crystal & space group & system & functional & remark & result \\
\hline
Hf₄Ti₂Al₃C₃ & C2/c & B_C (site 2 of 2), 1 of 6 replaced & r2SCAN+SOC & - & DOS within ~0.4 eV of EF 0.374 states/eV per atom \\
La₃Pd₆Zn₂Al & P3̄m1 & - & DFT (PBEsol) & without LO-TO splitting & highest-frequency Γ mode without LO–TO splitting 355 cm-1 \\
Sc₄ZrRu₅(110) surface & P4/mmm & 4.5 Å slab & HSE06 hybrid DFT & doubtful: it includes the strain energy of another functional's geometry & surface formation energy 2.17 J m⁻² \\
HfTaSSe₃ & P3m1 & Br_S, 1 of 4 replaced & HSE06+D3(BJ) & doubtful: it includes the strain energy of another functional's geometry & substitution energy -0.32 eV \\
ZrAuAl₂ & P4/mmm & Zn_Al, 1 of 16 replaced & vdW-DF2 & - & substitution energy 0.39 eV \\
MgO₂(110) surface & Pa3̄ & 5.1 Å slab & r2SCAN+D3(BJ)-ATM & - & surface formation energy 2.19 J m⁻² \\
Au₈AgZn₆ & - & (0001) slab, roughly 11 angstroms thick, using the ordered phase's crystallographic axes, outermost gold atoms replaced by nickel & r2SCAN meta-GGA & doubtful: the k-mesh, or the interpolation on it, may be too coarse & E_vac − EF 4.60 eV \\
Ga₂Al₃BN₆ & R3 & Hg_Ga (site 2 of 2), 1 of 8 replaced & DFT-LDA & - & total spin magnetic moment of the cell 1 μB; largest single-site spin moment (m_max) 0.180 μB \\
Au₂ZnAl₂(010) surface & Pmmn & 6.5 Å slab & DFT (PBEsol) & doubtful & DOS within ~0.2 eV of EF 0.308 states/eV per atom \\
LaPd₄Se₂ & P4₂/mnm & K_La, 1 of 4 replaced & r2SCAN meta-GGA & - & DOS within ~0.4 eV of EF 0.513 states/eV per atom \\
Ca3ZnO4 & Pmn21 & - & DD-r2SCANH & - & computed widest band gap in the vicinity of the Fermi level 5.335 eV; computed occupied-unoccupied gap 5.335 eV \\
ordered Hg₀.₅Zn₀.₅Te & P2 & Li_Zn (site 2 of 2), 1 of 6 replaced & DFT (PBEsol) & - & substitution energy -0.29 eV \\
Mn₂Ni₁₂AlCd & I4/mmm & - & MACE-MPA-0 (machine-learned potential) & - & average volume per atom 11.8 Å3/atom \\
ordered CrTa₀.₅Nb₀.₅C₂ & R3̄m & - & r2SCAN meta-GGA & - & net magnetic moment μ 0.57 μB per atom \\
V₃Rh₂Pt(110) surface & P4/mmm & 7.6 Å slab & HSEsol & doubtful: it includes the strain energy of another functional's geometry & surface formation energy 3.02 J m⁻² \\
Sc₅CO₅(100) surface & C2/m & 14.2 Å slab & DFT (PBEsol) & - & E_vac − EF 2.17 eV \\